DFT results

According to PBEsol on r2SCAN geometries, Cd solute in VN (space group #187) (Δμi ≤ 0 and vacancy E_f ≥ 0 as the only bounds on the rich limits, no limits from other compounds) (remark: not checked against measurements; a structure wasn't relaxed in its final electronic state) has a Q_int (equilibrium, V-rich, from the most stable site) of 10.59 eV and a Q_int (equilibrium, N-rich, from the most stable site) of 13.35 eV.
At the PBEsol on r2SCAN geometries level, dissolved Ir in Hf (space group P63/mmc) (remark: the same calculation in r2SCAN missed its lab check; this route is in doubt) shows an equilibrium interstitial diffusion activation energy Q, measured from its lowest-energy site of 2.02 eV.
According to RPBE on r2SCAN geometries, dissolved Cu in TiSi (space group Pnma) (rich limits set by the pure elements or spontaneous vacancies, ignoring other compounds) (remark: not checked against measurements) has a Q_int (equilibrium, Ti-rich, from the most stable site) of 4.88 eV and a Q_int (equilibrium, Si-rich, from the most stable site) of 3.40 eV.
According to PBEsol on r2SCAN geometries, dissolved Os in IrO2 (space group P42/mnm) (rich limits set by the pure elements or spontaneous vacancies, ignoring other compounds) (remark: not checked against measurements; this route is in doubt) has a Q_int (equilibrium, Ir-rich, from the most stable site) of 6.81 eV and a Q_int (equilibrium, O-rich, from the most stable site) of 9.47 eV.
According to PBEsol on r2SCAN geometries, Cu solute in Ni₂Si (space group #62) (Δμi ≤ 0 and vacancy E_f ≥ 0 as the only bounds on the rich limits, no limits from other compounds) (remark: not checked against measurements) has a Q_int (equilibrium, Ni-rich, from the most stable site) of 4.51 eV and a Q_int (equilibrium, Si-rich, from the most stable site) of 4.33 eV.
According to PBEsol on r2SCAN geometries, Cr solute in ZrN (space group #225) (Δμi ≤ 0 and vacancy E_f ≥ 0 as the only bounds on the rich limits, no limits from other compounds) (remark: not checked against measurements) has a Q_int (equilibrium, Zr-rich, from the most stable site) of 4.92 eV and a Q_int (equilibrium, N-rich, from the most stable site) of 7.89 eV.
At the optB86b-vdW on r2SCAN geometries level, Cd solute in TaC (space group #225) (Δμi ≤ 0 and vacancy E_f ≥ 0 as the only bounds on the rich limits, no limits from other compounds) (remark: not checked against measurements) shows a Q_int (equilibrium, Ta-rich, from the most stable site) of 10.39 eV and a Q_int (equilibrium, C-rich, from the most stable site) of 10.99 eV.
At the optB86b-vdW on r2SCAN geometries level, dissolved Mg in Mo2C (space group Pbcn) (rich limits set by the pure elements or spontaneous vacancies, ignoring other compounds) (remark: not checked against measurements) shows a Q_int (equilibrium, Mo-rich, from the most stable site) of 5.57 eV and a Q_int (equilibrium, C-rich, from the most stable site) of 5.85 eV.
At the optB86b-vdW on r2SCAN geometries level, dissolved Cr in TiSi2 (space group Cmcm) (rich limits set by the pure elements or spontaneous vacancies, ignoring other compounds) (remark: not checked against measurements) shows a Q_int (equilibrium, Ti-rich, from the most stable site) of 4.68 eV and a Q_int (equilibrium, Si-rich, from the most stable site) of 4.76 eV.
According to DFT (r2SCAN), Re solute in NbN (space group #187) (Δμi ≤ 0 and vacancy E_f ≥ 0 as the only bounds on the rich limits, no limits from other compounds) (remark: not checked against measurements) has a Q_int (equilibrium, Nb-rich, from the most stable site) of 11.13 eV and a Q_int (equilibrium, N-rich, from the most stable site) of 13.78 eV.
According to PBEsol on r2SCAN geometries, Mo solute in RuSi (space group #221) (Δμi ≤ 0 and vacancy E_f ≥ 0 as the only bounds on the rich limits, no limits from other compounds) (remark: not checked against measurements; this route is in doubt) has a Q_int (equilibrium, Ru-rich, from the most stable site) of 8.89 eV and a Q_int (equilibrium, Si-rich, from the most stable site) of 9.81 eV.
According to optB86b-vdW on r2SCAN geometries, Li solute in ZrSi₂ (space group #63) (Δμi ≤ 0 and vacancy E_f ≥ 0 as the only bounds on the rich limits, no limits from other compounds) (remark: not checked against measurements) has a Q_int (equilibrium, Zr-rich, from the most stable site) of 3.55 eV and a Q_int (equilibrium, Si-rich, from the most stable site) of 2.58 eV.
At the RPBE on r2SCAN geometries level, dissolved Fe in Nb4N3 (space group I4/mmm) (rich limits set by the pure elements or spontaneous vacancies, ignoring other compounds) (remark: not checked against measurements) shows a Q_int (equilibrium, Nb-rich, from the most stable site) of 4.02 eV and a Q_int (equilibrium, N-rich, from the most stable site) of 5.40 eV.
According to DFT (r2SCAN), Zn solute in MoP (space group #187) (Δμi ≤ 0 and vacancy E_f ≥ 0 as the only bounds on the rich limits, no limits from other compounds) (remark: not checked against measurements) has a Q_int (equilibrium, Mo-rich, from the most stable site) of 5.34 eV and a Q_int (equilibrium, P-rich, from the most stable site) of 4.74 eV.